Na₉Ag₃Sb₄O₁₆ (P2) was studied in HSE06, where its mean distance from Ag to its 2 nearest neighbours equals 2.215 Å and its mean distance from Na to its 2 nearest neighbours equals 2.319 Å.
Within PBEsol, Ag₃Te₂ (P4̄2₁m) is found to have a formation energy of 0.0 eV/atom.
Within PET-OMAD-S (machine-learned potential), CuAgAl₁₂ (C2/m) is found to have a shear modulus (Hill average) of 37.02 GPa, a Young's modulus (Hill average) of 96.83 GPa, a highest zone-centre vibration of the computed cell of 325.8 cm⁻¹, an energy of mixing from AgAl6 and CuAl6 in the R-3m structure of 4.036 meV/atom, a Poisson's ratio (Hill average) of 0.308 and a longitudinal speed of sound in a polycrystal of 5.983 km/s.
Within OFR2, the neutral V_Rh defect in HfRh₂Al₅ (I4/mmm) (40-atom supercell, elemental reference states) (remark: doubtful: it includes the strain energy of another functional's geometry) is found to have a formation energy of 2.0 eV.
Within HSEsol+SOC, the (001) surface of WIr2Al8 (Immm) (5.5 Å film) is found to have a work function of 4.6 eV.
The P_Se defect (site 2 of 2) in ordered In₂S₁.₅Se₁.₅ (C2) (1 in every 9 substituted) was studied in vdW-DF-cx (remark: doubtful: it includes the strain energy of another functional's geometry), where its substitution energy equals 1.9 eV.
The Cd_Al defect in ScInAl₂N₄ (C2/m) (1 in every 8 substituted) was studied in MACE-MPA-0 (machine-learned potential), where its substitution energy equals 4.1 eV.
The neutral Nᵢ defect in CaNiRuGe₂ (I4̄m2) (periodic cell with 25 atoms) was studied in optPBE-vdW, where its density of states within about 0.4 eV of the Fermi level equals 0.442 states/eV per atom.
Within HSE03, beta-BaZrF₆ (110) (15.8-Å-thick slab) is found to have a theoretical smallest direct gap of 8.231 eV.
Within PBEsol+DMFT, TiTa₂Fe₃ (P4/mmm) is found to have a largest lasting moment of a d shell in the paramagnet of 0.860 μB and a largest instantaneous moment of a d shell of 1.850 μB.
Within LDA, NbNi₂Al (P4/mmm) is found to have a density of states within about 0.2 eV of the Fermi level of 0.697 states/eV per atom and a mean Fermi velocity of 4.256 10⁵ m/s.
The neutral V_O defect (site 4 of 4) in CaZrTi₂O₇ (C2) (33-atom supercell, elemental reference states) was studied in LDA (remark: doubtful: it includes the strain energy of another functional's geometry), where its formation energy equals 6.4 eV.